DFT results

Crystal & Space group & Method & Mass density [g cm⁻³] & Mean nearest-neighbour (NN) spacing [Å] & Unit cell dimension a [Å] & Cell parameter along the b axis [Å] & c lattice constant [Å] & Mean Hf-site bond distance (CN = 12) [Å] \\
\hline
HfTiSiGe & Cmm2 & DFT (r2SCAN) & 8.104 & 2.614 & 3.783 & 4.725 & 7.499 & 2.942 \\